Computed values

crystal	symmetry	system	functional	remark	result
Sn–O scission in SnO2 by NH2OH(aq) (attacking atom: O, cluster model: Sn(OH)3-OSn(OH)3)	-	3 additional explicit waters, etchant concentration 1 mol L⁻¹, via initial coordination of the entering ligand to the metal, not the lowest route located	PBE0-D3(BJ)/SMD//B3LYP-D4	this method missed its lab check; the metal has fewer neighbors than in many solids, so may react far more easily than its film; the metal may hold too few waters; ωB97M-V's barriers on metals are below measured ones; forms with a further bridge, which can be much lower, were left out	ΔG‡(25 °C, largest rise from reactants or any earlier minimum) 57.4 kJ mol⁻¹
Si-I	-	Ru interstitial defect, charge +1, spin 1/2, about D2d symmetry, nucleus: Si with 4 Si at 2.35 to 2.36 Å, 4.53 Å from the atom with the most spin, mean of 4 alike	DFT-HSE06	the isotropic part lacks core polarization	isotropic hyperfine interaction with the ²⁹Si nucleus -18.9 MHz; ²⁹Si dipolar hyperfine coupling T (A∥ = a_iso + 2T) -2.22 MHz
O2(ads) → 2 O(ads) on Rh(111) with 11.9 preadsorbed O atoms per nm²	-	surface cell area 1.01 nm²	RPBE//rev-vdW-DF2	-	reverse activation barrier from the separately adsorbed products 1.82 eV; change in apparent activation energy relative to the clean surface, both measured from the gas phase 1.81 eV
beta-Si3N4	P63/m	interstitial C, charge -2, C1 symmetry, atom: the defect's C, with 1 N and 3 Si as neighbours	PBEsol at r2SCAN's lattice	-	highest single-atom vibrational wavenumber with all other atoms frozen 913 1/cm
gaseous ReH	-	name: rhenium monohydride	PBE0-D3(BJ)//ωB97X-D3(BJ)	not checked against measurements	IE_v 7.27 eV; adiabatic ionization energy 7.27 eV; VEA 0.72 eV; EA_ad 0.80 eV
(338) symmetric tilt grain boundary with tilt axis [1-10] in C11b MoSi2	-	-	DFT-r2SCAN	not checked against measurements	W_sep 3.02 J/m²
the gas-phase protolysis Si(CH3)3(N(CH3)2) + HCOOH → Si(CH3)3(OCHO) + HN(CH3)2	-	-	transition-state theory with Eckart tunneling on r2SCAN-D4//ωB97X-D3(BJ)	the same calculation in ωB97M-V missed its lab check on rates; overstated, as the saddle lies below the reactants	log₁₀ of the second-order rate constant (cm³ molecule⁻¹ s⁻¹) in the infinite-pressure limit at 100 °C -17.0; log₁₀ of the second-order rate constant (cm³ molecule⁻¹ s⁻¹) in the infinite-pressure limit at 200 °C -16.8; log₁₀ of the second-order rate constant (cm³ molecule⁻¹ s⁻¹) in the infinite-pressure limit at 300 °C -16.6; log₁₀ of the second-order rate constant (cm³ molecule⁻¹ s⁻¹) in the infinite-pressure limit at 400 °C -16.4
Bi (single atom) / free-standing pristine 1L 1H-WS2	-	-	r2SCAN+rVV10	not checked against measurements; assumes that the spin changes freely	ΔE‡ for passage through the sheet, relative to the landing site 9.06 eV
Ni-Al compound NiAl	No. 221	Br at a vacancy trap on the Al sublattice, Br with 8 Ni and 6 Al neighbors, incl. vacancy formation, μ_Br from HBr with H2 released, μ_Al from pure Al	r2SCAN+rVV10 on rescaled r2SCAN geometries	not checked against measurements	dissolution energy neglecting zero-point vibrations 4.91 eV; zero-point-corrected dissolution energy (zero-point term from r²SCAN) 4.90 eV
pseudomorphic V on TiN(111), with a full layer of O in the places of the next N	-	-	RPBE	the same calculation in r2SCAN+rVV10 missed its lab check on wetting; an idealized termination	wetting energy per atom for monolayer 1 (relative to unstrained bulk metal, negative if wetting is favorable) 1.53 eV; Δγ for the first monolayer, bulk-metal reference 3.17 J/m²; Eb(1 ML) = (E_slab + N E_atom − EML/slab)/N 3.31 eV
bare monoclinic HfO2(-111)	-	reaction Hf* + iPrOH(g) → Hf(OiPr)* + H* (on O) at a top Hf atom (originally bonded to 6 O), 1.31 nm² cell	ωB97M-V//r2SCAN+rVV10	not checked against measurements	ΔE_uptake of the ligand -2.13 eV
aqueous conversion of H3PO4 and SiH(OH)(SiH3)2 into H2O and P(O)(OH)2(OSiH(SiH3)2)	-	1 M undissociated species in pure water, implicit solvent only	r2SCAN-D4/SMD//B3LYP-D4	checked against only a few measurements	ΔG of reaction (25 °C) 5.8 kJ mol⁻¹
a-TiO2 with a surface OH coverage of 4.1 per nm²	-	reaction O-[C5H13O2Si]* + MoO2Cl2 → O-MoOCl2(O[C5H13O2Si])* at a full inhibitor layer of trimethoxy(propyl)silane (bound by Si(nPr)(OMe)3 + H* → SiC5H13O2* + CH4O; 2.0 per nm²), less one molecule per cell,, 1.46 nm² periodic slab, gas held at 10 Pa	transition-state theory on HSE06-D3(BJ)//r2SCAN+rVV10	not checked against measurements; from a constrained structure, not a true saddle; one patch of a glass that a learned potential made; with estimated vibrations	log10 of the rate constant from the adsorbed state in s⁻¹ at 400 °C 3.9
CHCHCHCHC on the Ni/Si-terminated NiSi(010) surface (b < a < c setting)	-	-	rev-vdW-DF2	this method missed its lab check; the surface itself rearranges	ΔEf [CH4(g)/H2(g) reference] 4.61 eV
the reaction CH* → C* + H* on Al-terminated RuAl(100)	-	-	harmonic transition-state theory on rev-vdW-DF2	this method missed its lab check on barriers; the barrier may be too low, as DFT didn't follow the whole path	log10 of the rate constant of the forward reaction in s⁻¹ at 200 °C -1.7; log10 of the rate constant of the forward reaction in s⁻¹ at 300 °C 0.8; log10 of the rate constant of the forward reaction in s⁻¹ at 400 °C 2.6; 300 °C reverse rate constant per site at unit coverages, log10(k/s⁻¹) 5.2
a-In-Zn-O (cation ratio In:Zn = 1:5)	-	O atom (bonded to 1 In and 2 Zn; 3.60 Å from the defect) at interstitial H (charge -1; as H on metal; nearest metals Zn at 1.6 Å, In at 2.1 Å, Zn at 2.6 Å, Zn at 3.2 Å and Zn at 3.2 Å)	DFT-r2SCAN	such values missed their lab check; a learned potential made the glass; usually not the lowest form at this charge; the sign means little, as η is near 1	C_Q(¹⁷O) 3.56 MHz; EFG tensor asymmetry 0.90
amorphous SiO2 with 4.1 OH per nm²	-	reaction O-H* + Hf(NMe2)4 → O-Hf(NMe2)3* + HNMe2 (Hf(NMe2)4 = tetrakis(dimethylamido)hafnium) at a full inhibitor layer of butanoic acid (bound by nPrCOOH + OH* → C4H7O2* + H2O; 3.4 per nm²), 1.45 nm² cell	rev-vdW-DF2//r2SCAN+rVV10	not checked against measurements; an unconfirmed saddle; one patch of a glass that a learned potential made; the slab has a lower form	energy of the transition state with respect to the separated reactants 0.65 eV; Ea from the adsorbed state 1.40 eV
BCl(NH3)⁺ + Cl + 2e⁻ channel in electron ionization of gaseous BCl2(NH3)	-	-	CCSD(T)//ωB97X-D3(BJ)	not checked against measurements	0 K thermochemical limit for the reaction 10.87 eV
pristine (111) facet of Ag	-	ordered monolayer of the phosphonic acid C12H27O3P (R-PO(OH)2 → RPO3H* + ½ H2, R = dodecyl), 3.97 × 10¹⁴ molecules/cm², 2 per cell	optB88-vdW on rev-vdW-DF2 geometries	not checked against measurements	energy of reaction per attached molecule starting from the unfunctionalised substrate and the gas (negative if downhill) -2.56 eV
amorphous InGaZnO4 of low density (5.53 g/cm³)	-	Zn atom (with a share of the trapped electrons; neighbours O at 1.96, 2.09 and 2.34 Å; nearest metal Zn at 2.49 Å; 2.47 Å from the defect) at interstitial H (charge -1; as a hydroxyl; nearest metals Ga at 2.4 Å, Zn at 2.5 Å, Zn at 2.5 Å, Zn at 2.9 Å and Ga at 3.1 Å)	DFT-r2SCAN	a learned potential made the glass; it may ionize in a larger cell; metals trap two of the electrons, and in HSE06 such forms are almost never as stable as charge +1; includes a lasting rearrangement of the glass	s-electron gain inside the atomic sphere vs. the same atom with no defect 0.11
reaction ZrClI(g) + e⁻ → ZrCl(g) + I⁻(g)	-	-	B2GP-PLYP-D3(BJ)//ωB97X-D3(BJ)	not checked against measurements; a ground state's spin is unsure	0 K thermochemical limit for the reaction 1.17 eV
Ga-O bond cleavage by HF in aqueous solution in Ga(OH)2(H2O)-OZn(OH)(H2O)2 (a cluster model for In, Ga, Zn or Sn oxides such as IGZO or ITO)	-	3 added explicit waters, c(etchant) = 1 mol/L, via initial addition of the new group to the metal	LC-ωPBE-D3(BJ)/SMD//B3LYP-D4	this method missed its lab check; the metal has fewer neighbors than in many solids, so may react far more easily than its film; the metal may hold too few waters; ωB97M-V's barriers on metals are below measured ones; forms with a further bridge, which can be much lower, were left out	ΔG‡(25 °C, largest rise from reactants or any earlier minimum) 28.8 kJ mol⁻¹; common logarithm of the transition-state theory (TST) rate per bond per second in 1 molar etchant at 25 °C 7.8
zinc-blende-type ZnO alloyed with Ca at a cation fraction of 4.17%	-	stress-free, Zn46Ca2O48 SQS supercell, one configuration	DFT-r2SCAN	not checked against measurements	a 4.577 Å
amorphous Al2O3 with 7.2 F per nm²	-	surface Al atom (bonded to 4 O and F; 6.3 Å below the adsorbate-free surface's top heavy atom) beside reacted AlMe3 (split into C2H6Al (on F) and CH3 (on Al)), coverage 0.90 per nm²	PBEsol ΔSCF on r2SCAN+rVV10 geometries	its lab check passed, but had no case like this; one small patch, and a learned potential made the glass; the surface is metastable, as it has a lower form; its calibration, in a metal, may not carry over; other products may be lower	aluminum 2p3/2 ionisation energy referred to the adsorbate-free surface's vacuum level after calibration against a single measured line 80.48 eV